cubic Ag6AsPO8 (P23), under 4 GPa pressure by PBE+D3 (remark: doubtful) → density of states N(E) averaged over approximately E_F ± 0.4 eV 0.070 states/eV per atom
rubidium-intercalated graphite (RbC8) by GGA-PBE (remark: doubtful) → density of states N(E) averaged over approximately E_F ± 0.4 eV 0.193 states/eV per atom
trigonal PbSi5Ge6 (P3m1), under uniaxial strain of +3% in the [0001] direction, other dimensions fixed by r2SCAN meta-GGA → density of states N(E) averaged over approximately E_F ± 0.4 eV 0.129 states/eV per atom, strain energy 9.486 meV/atom, uniaxial stress (tension positive) 4.504 GPa
monoclinic Sn5Cd3O8 (Cm), in the Sn5Ge3O8 lattice by LDA+U → density of states N(E) averaged over approximately E_F ± 0.4 eV 0.201 states/eV per atom